Simulation summary

- Si5Ge6C (P3m1): MS-PBEl calculated energy gap 0.00 eV
- Tl2NbO3F (I4mm): HSE06 calculated Eg^dir 3.566 eV
- CBrN (I4mm): LDA atomic volume 23.7 A^3/atom
- Fe3Cu2Co2 (C2/m), on the lattice of Ru3Cu2Co2: LDA calculated energy gap 0.00 eV
- SrAu2In2 (P4/nmm): MACE-MPA-0 (machine-learned potential) heat of formation -0.53 eV/atom
- Ga7AlTe3Se5 (P3m1): MN15 calculated energy gap 2.40 eV
- Cd6ZnTe7 (R3m): PBEsol conduction-band effective mass 0.06 m_e
- RuZn7 (Fm-3m), -2% uniaxial strain along [001]: r2SCAN (remark: doubtful) strain energy per atom 1.982 meV atom⁻¹